Calculations on a Ni substitutional on Si (Ni_Si) (site 2 of 3) in WGeSi (space group #42) (substituted fraction x = 1/12) with HSE yield a DOS within ~0.4 eV of E_F of 0.236 states/eV per atom.